Within DFT (r2SCAN), Be2WB2 (I4/mmm) is found to have a volume of 8.2 Å³ per atom. Within DFT (r2SCAN), Ga2Fe6C (Fm-3m) is found to have a largest atomic moment of 2.46 μB, a magnetisation of 0.00 T, a size of the spin polarisation at Fermi level of 0.0 % and a lead of parallel spins over the best other order of -9.1 meV per magnetic atom. Pb2BaF6 (P3) was studied in PBE0, where its calculated band gap equals 5.87 eV. TiMnRbO4 (P21/m) was studied in r2SCAN+U+rVV10, where its volume equals 13.7 Å³ per atom.